Hf<sub>5</sub>C<sub>4</sub>Se (space group R-3m, No. 166)
functional: r²SCAN
E<sub>f</sub>: -1.17 eV atom⁻¹

ScNiNS (space group P4/mmm, No. 123)
functional: r²SCAN
E<sub>f</sub>: -1.01 eV atom⁻¹

PbCuAsS<sub>4</sub> (space group C2, No. 5)
functional: SevenNet-0 (machine-learned potential)
remark: doubtful: it relaxed to a cell whose proportions differ from the given one's by over 8%
E<sub>f</sub>: -0.18 eV atom⁻¹

Al<sub>3</sub>B<sub>3</sub>N<sub>4</sub>As<sub>2</sub> (space group Amm2, No. 38)
functional: r2SCAN+D3(BJ)
E<sub>f</sub>: -0.32 eV atom⁻¹